- CaLaCuGa (110) surface [F-43m], thickness t = 7.7 Å: DFT-HSE06 calculated band gap 0.0 eV
- Na3Ba3AsSb2 [P-62m], (10-10) surface, 7.2 Å film: DFT-PBEsol surface energy 0.6 J/m²